the reaction cyclo[CH(SiI)CHCHCHCH]* → (Cp)* + SiI* on Si-terminated CoSi2(111) by rev-vdW-DF2 → breaking Si-C bond distance at the TS 2.76 Å, absolute value of the transition-state imaginary frequency, frozen slab 4 cm⁻¹, net QTAIM charge on the adsorbate in the transition state -0.41 e, ZPE correction to the forward barrier -0.03 eV
the reaction cyclo[CH(SiI3)CHCHCHCH]* → (Cp)* + SiI3* on Si-terminated tetragonal MoSi2(112) by rev-vdW-DF2 → breaking Si-C bond distance at the TS 2.73 Å, absolute value of the transition-state imaginary frequency, frozen slab 32 cm⁻¹, net QTAIM charge on the adsorbate in the transition state -0.95 e, ZPE correction to the forward barrier -0.08 eV
cleavage of adsorbed cyclo[CH(SiH2)CHCHCHCH] into adsorbed cyclopentadienyl and adsorbed SiH2 on the mixed Ni/Si-terminated NiSi(111) surface by rev-vdW-DF2 (remark: further bonds break past the saddle) → breaking Si-C bond distance at the TS 2.36 Å, absolute value of the transition-state imaginary frequency, frozen slab 86 cm⁻¹, net QTAIM charge on the adsorbate in the transition state -1.33 e, ZPE correction to the forward barrier 0.00 eV
cleavage of adsorbed cyclo[CH(SiI)CHCHCHCH] into adsorbed cyclopentadienyl and adsorbed SiI on the mixed Co/Si-terminated CoSi(100) surface by rev-vdW-DF2 → breaking Si-C bond distance at the TS 2.45 Å, absolute value of the transition-state imaginary frequency, frozen slab 176 cm⁻¹, net QTAIM charge on the adsorbate in the transition state -0.37 e, ZPE correction to the forward barrier -0.06 eV
reaction Si(CH3)2(N(C(CH3)(NCH3))(CH3))* → Si(CH3)(N(C(CH3)(NCH3))(CH3))* + CH3* on Cu(111) by rev-vdW-DF2 → breaking Si-C bond distance at the TS 2.90 Å, absolute value of the transition-state imaginary frequency, frozen slab 105 cm⁻¹, net QTAIM charge on the adsorbate in the transition state -0.10 e, ZPE correction to the forward barrier -0.06 eV
the reaction cyclo[CH(SiH)CHCHCHCH]* → (Cp)* + SiH* on Si-terminated C49-TiSi2(021) (axes a < c < b) by rev-vdW-DF2 → breaking Si-C bond distance at the TS 2.25 Å, absolute value of the transition-state imaginary frequency, frozen slab 90 cm⁻¹, net QTAIM charge on the adsorbate in the transition state -0.40 e, ZPE correction to the forward barrier -0.04 eV
splitting of adsorbed cyclo[CH(SiI2)CHCHCHCH] into adsorbed Cp and adsorbed SiI2 on the Si-terminated (10-12) facet of NbSi2 by rev-vdW-DF2 (remark: further bonds break past the saddle) → breaking Si-C bond distance at the TS 2.47 Å, absolute value of the transition-state imaginary frequency, frozen slab 208 cm⁻¹, net QTAIM charge on the adsorbate in the transition state -0.93 e, ZPE correction to the forward barrier -0.04 eV
the reaction cyclo[CH(SiH)CHCHCHCH]* → (Cp)* + SiH* on Si-terminated Mo3Si(110) by rev-vdW-DF2 → breaking Si-C bond distance at the TS 2.58 Å, absolute value of the transition-state imaginary frequency, frozen slab 74 cm⁻¹, net QTAIM charge on the adsorbate in the transition state -0.38 e, ZPE correction to the forward barrier -0.04 eV
reaction Si(CH3)2(N(C(CH3)(NCH3))(CH3))* → Si(CH3)(N(C(CH3)(NCH3))(CH3))* + CH3* on Ru(0001) by rev-vdW-DF2 → breaking Si-C bond distance at the TS 2.26 Å, absolute value of the transition-state imaginary frequency, frozen slab 148 cm⁻¹, net QTAIM charge on the adsorbate in the transition state 0.12 e, ZPE correction to the forward barrier -0.02 eV
cyclo[CH(SiCl)CHCHCHCH]* → Cp* + SiCl* on Ni-terminated δ-Ni2Si(100) (* = adsorbed, axes b < a < c) by rev-vdW-DF2 → breaking Si-C bond distance at the TS 2.82 Å, absolute value of the transition-state imaginary frequency, frozen slab 36 cm⁻¹, net QTAIM charge on the adsorbate in the transition state 0.06 e, ZPE correction to the forward barrier -0.02 eV
the reaction cyclo[CH(Si)CHCHCHCH]* → (Cp)* + Si* on Si-terminated PtSi(011) (axes b < a < c) by rev-vdW-DF2 → breaking Si-C bond distance at the TS 2.34 Å, absolute value of the transition-state imaginary frequency, frozen slab 100 cm⁻¹, net QTAIM charge on the adsorbate in the transition state 0.14 e, ZPE correction to the forward barrier -0.03 eV
the reaction cyclo[CH(SiH3)CHCHCHCH]* → (Cp)* + SiH3* on Si-terminated NiSi2(111) by rev-vdW-DF2 → breaking Si-C bond distance at the TS 2.20 Å, absolute value of the transition-state imaginary frequency, frozen slab 244 cm⁻¹, net QTAIM charge on the adsorbate in the transition state -0.39 e, ZPE correction to the forward barrier -0.05 eV
decomposition of adsorbed cyclic CH(SiCl)CHCHCHCH to adsorbed cyclopentadienyl and adsorbed SiCl on the silicon-terminated (011) surface of IrSi (axes ordered b < a < c) by rev-vdW-DF2 → breaking Si-C bond distance at the TS 2.46 Å, absolute value of the transition-state imaginary frequency, frozen slab 90 cm⁻¹, net QTAIM charge on the adsorbate in the transition state -0.40 e, ZPE correction to the forward barrier -0.06 eV